Simulation summary

Q: What does r²SCAN+rVV10 give for a single Mo adatom on two layers of pseudomorphic Re on Ru(0001) (remark: the added element's arrangement is assumed)?
A: The nearest-neighbor Re distance at the saddle point of the minimum-barrier hop is 2.35 Å, the adatom z coordinate at the saddle point of the easiest hop, with the clean surface's topmost atom at z = 0 is 1.88 Å, the net Bader charge at the saddle point of the lowest-energy hopping path is 0.25 e and the abs(ms) of the adatom from Hirshfeld partitioning, saddle point of the lowest-barrier hop is 0.00 μ_B.

Q: What does harmonic transition-state theory on RPBE//rev-vdW-DF2 give for the reaction COH* → CO* + H* on Si-terminated tetragonal WSi2(112) (remark: a lower minimum than the products' lies just after the saddle)?
A: The common logarithm of the rate constant of the back reaction in s⁻¹ per site, at 300 °C and unit coverages is 0.9.

Q: What does rev-vdW-DF2//r²SCAN+rVV10 give for the reaction N-H* + HfCl4 → N-HfCl3* + HCl on θ-TaN(0001), with a full layer of NH in the places of the next N (0.89 nm² cell) (remark: r2SCAN+rVV10 missed its lab check on barriers; its electronic state is in doubt)?
A: The ΔE‡ (from the adsorbed state) is 0.42 eV and the ΔETS (vs. separated reactants) is -0.73 eV.

Task: estimate the PBE0-D3(BJ) result for the gas-phase reaction MnI3 → MnI2 + I.
Answer: Mn-I bond length to the leaving ligand in the reactant 2.623 Å, total Mayer-Wiberg bond order to the leaving ligand 0.45, inverse compliance constant of the breaking bond 71 N/m, net Bader charge on the leaving group in the reactant -0.29 e and electronic bond dissociation energy without fragment relaxation 137 kJ mol⁻¹

Task: estimate the r²SCAN+rVV10//rev-vdW-DF2 result for decomposition of adsorbed Ir(CH2CHCH2)2(CH2CHCH) to adsorbed Ir(CH2CHCH2)2 and adsorbed CH2CHCH on the Ir(211) surface (remark: this method puts whole depositions too far uphill).
Answer: energy of reaction with all species adsorbed separately -0.81 eV

Q: What does TASK give for a vacant Ge site near the interface between a pseudomorphic Si0.5Ge0.5 layer and its Si(001) substrate (4.9 angstroms inside the Si0.5Ge0.5 from interface 1, at a site with 2 Ge and 2 Si bonds) (remark: one site in one model; the same calculation in HSE06 missed its lab check)?
A: The effective correlation energy U_eff at charge state -1 is 0.04 eV.

Q: What does transition-state theory on r²SCAN+rVV10 give for the etch step CH3Cl(g) → CH3 (on 1 N) + Cl (on 1 Si), with the surface's N-Si parted (CH3Cl breaking its C-Cl bond) on adsorbate-free β-Si3N4(10-10) (1.32 nm² supercell) (remark: not checked against measurements)?
A: The log10 of the elementary-step rate constant in s⁻¹ from the adsorbed state at T = 25 °C is 3.2, the log10 of the elementary-step rate constant in s⁻¹ from the adsorbed state at T = 250 °C is 7.0 and the log10 of the elementary-step rate constant in s⁻¹ from the adsorbed state at T = 600 °C is 9.0.

Task: estimate the r²SCAN-D4//PBE0-D3(BJ) result for the gas-phase reaction Ti(C5Me5)F3 → Ti(C5Me5)F2 + F.
Answer: ΔH_diss(298 K) of the bond 564.9 kJ mol⁻¹

Q: What does r²SCAN+rVV10//rev-vdW-DF2 give for the elementary step *Ti(NH) → *TiN + *H over N/Ti-terminated TiN(100) (remark: this method puts whole depositions too far uphill)?
A: The energy of reaction with all species adsorbed separately is 0.46 eV.

Task: estimate the r²SCAN+rVV10 result for Si2Cl6 on an unpassivated Si(100) wafer surface, p(2×2) with buckled dimers (molecular adsorption, coverage 0.85 nm⁻²) (remark: this method missed its lab check; at best metastable, as a reacted form is lower in r2SCAN+rVV10).
Answer: adsorption energy (negative if bound) -1.14 eV

Task: estimate the B2GP-PLYP-D3(BJ)//ωB97X-D3(BJ) result for the gas-phase dissociation OiPr → MeCHO + CH3 (parent molecule: isopropoxyl radical) (remark: not checked against measurements).
Answer: bond cleavage energy at 0 K 0.16 eV

Q: What does harmonic transition-state theory on rev-vdW-DF2 give for the reaction CH2CHCH* → CH2CHC* + H* on Si-terminated PtSi(011) (axes b < a < c) (remark: this method missed its lab check on barriers)?
A: The decadic logarithm of the forward rate coefficient in s⁻¹ at 200 °C is -9.0, the decadic logarithm of the forward rate coefficient in s⁻¹ at 300 °C is -5.2, the decadic logarithm of the forward rate coefficient in s⁻¹ at 400 °C is -2.5 and the common logarithm of the rate constant of the back reaction in s⁻¹ per site, at 300 °C and unit coverages is 3.5.

Task: estimate the r²SCAN+rVV10 result for tetragonal (P42/nmc) ZrO2 with Y on 12.5% of the cation sites and compensating vacancies on 3.12% of the O sites, with the dopants filling adjacent cation planes in turn, normal to the polar phase's a axis (Zr28Y4O62 supercell, zero stress) (remark: this method missed its lab check; the tetragonal cell is distorted, and is tetragonal only on average).
Answer: mean static dielectric constant at fixed strain 38.6, lowest eigenvalue of the clamped static dielectric tensor 24.3, intermediate principal static κ at fixed strain 37.3 and highest principal static relative permittivity at constant strain 54.2

Task: estimate the r²SCAN+rVV10 result for the reaction Zr* + 4 F* + 2 HBr(g) → Zr vacancy + ZrF2Br2(g) + 2 HF(g) at a top Zr atom (originally bonded to already come out onto the surface, 6.4 Å from its site, and has 6 F) on fluorinated monoclinic ZrO2(-111), with 18.0 F per nm² (in a rebuilt form of the surface, 1.33 nm² cell) (remark: this method missed its lab check on which materials etch; the surface has many rebuilt forms, and lower ones may exist; the surface is metastable, as it has a lower form).
Answer: overall ΔE per removed atom 2.89 eV

Q: What does PBEsol on rescaled r²SCAN geometries give for the substitutional Ti-Ti pair on Al sites in NiAl [Pm-3m, No. 221] (CsCl-type, supercell with 108 lattice sites) (remark: not checked against measurements; may not be converged with the k-mesh)?
A: The binding energy (most stable structure identified, positive for attraction and negative for repulsion) is 0.040 eV.

Task: estimate the transition-state theory on optB88-vdW//r²SCAN+rVV10 result for the reaction O-H* + Hf(NMe2)4 → O-Hf(NMe2)3* + HNMe2 (Hf(NMe2)4 = tetrakis(dimethylamido)hafnium) at a full inhibitor layer of hexafluoroacetylacetone (enol) (bound by Hhfac + OH* → C5HO2F6* + H2O; 2.5 per nm²) on amorphous HfO2 with 6.7 OH per nm² (1.19 nm² cell, gas at 10 Pa) (remark: not checked against measurements; a surface atom is drawn up, over an unknown barrier; an unconfirmed saddle; one patch of a glass that a learned potential made; with estimated vibrations).
Answer: log10 of the net rate per site in s⁻¹ at 150 °C, for this reaction in the absence of competing ones -21.2, log10 of the net rate per site in s⁻¹ at 250 °C, for this reaction in the absence of competing ones -18.2 and log10 of the net rate per site in s⁻¹ at 350 °C, for this reaction in the absence of competing ones -16.1

Task: estimate the HSE06 on r²SCAN geometries result for an O atom (bonded to 3 Ga at 1.80 to 1.98 Å) in glassy Ga2O3 (defect-free quenched configuration #3) (remark: such values missed their lab check; a learned potential made the glass).
Answer: oxygen-17 quadrupolar coupling C_Q 4.99 MHz

Q: What does HSE06 ΔSCF on r²SCAN+rVV10 geometries give for a C atom (in C8H24N4Ta; bonded to 3 H and N; one of 8 alike) of the adsorbed product of the step O-H* + Ta(NMe2)5 → O-Ta(NMe2)4* + HNMe2 on α-cristobalite SiO2(101) surface with 4.9 single silanol groups per nm² (adsorbed at an areal density of 0.61/nm²) (remark: its lab check passed, but had no case like this; the product may have lower forms)?
A: The C 1s core-electron binding energy (CEBE) from the adsorbate-free substrate's vacuum level on a scale anchored to one measured line is 291.13 eV.

Q: What does LAK ΔSCF on r²SCAN geometries give for a Ga atom (with a share of the trapped electrons; neighbours O at 1.86, 1.87 and 1.90 Å; nearest metal Ga at 2.37 Å; 4.18 Å from the defect) at interstitial H (charge -1; as a hydroxyl; nearest metals Ga at 2.3 Å, Ga at 2.6 Å, In at 2.9 Å, Ga at 2.9 Å and Zn at 3.0 Å) in non-crystalline InGaZnO4 formed by cooling at 270 kelvin per picosecond (remark: not checked against measurements; a learned potential made the glass; metals trap two of the electrons, and in HSE06 such forms are almost never as stable as charge +1; includes a lasting rearrangement of the glass; without the cell's charged background, about 0.2 eV higher per unit of positive charge)?
A: The Ga 2p core-level binding energy shift relative to the Ga average in the defect-free film is -0.45 eV.

Q: What does scalar-relativistic CCSD(T) give for an isolated neutral Be–Cu atom pair (lowest-energy state found, with respect to the isolated atoms) (remark: not checked against measurements)?
A: The interaction energy ΔE_int at 0.35 Å is 655.0 eV, the interaction energy ΔE_int at 0.4 Å is 468.7 eV, the interaction energy ΔE_int at 0.45 Å is 345.3 eV, the interaction energy ΔE_int at 0.5 Å is 258.0 eV, the interaction energy ΔE_int at 0.6 Å is 145.4 eV and the interaction energy ΔE_int at 0.7 Å is 82.76 eV.

Task: estimate the LDA on PBEsol geometries result for a random distribution of interstitial carbon in NiSi [Pnma, No. 62] (12.0 per 100 host sites, initial site from a DFT search) (remark: the interstitials may not be on their most stable site; a cell changed shape, which a film might not allow; not fully relaxed).
Answer: density of states at the Fermi level 0.34 states/(eV atom)

Task: estimate the ωB97M-V//ωB97X-D3(BJ) result for gaseous HfCl3(NMe2) (name: trichloro(dimethylamido)hafnium).
Answer: cation relaxation energy (E_relaxed − E_neutral geometry) -0.55 eV

Q: What does r²SCAN+rVV10 give for ZnO (wurtzite), Be content 41.7% of cation sites (stress-free, Zn28Be20O48 SQS supercell, one configuration)?
A: The effective coordination of Zn atoms is 4.0, the mean bond distance of Zn to its bonded neighbours is 1.948 Å, the effective coordination of Be atoms is 3.9, the mean bond distance of Be to its bonded neighbours is 1.682 Å, the effective coordination of O atoms is 3.3 and the mean bond distance of O to its bonded neighbours is 1.781 Å.

Q: What does ωB97M-V//ωB97X-D3(BJ) give for gaseous FeOCl⁺ (quintet, cation of: chlorooxoiron) (remark: the triplet is spin-contaminated, so the true gap may differ much)?
A: The ΔE_elec(triplet − quintet) is 0.40 eV.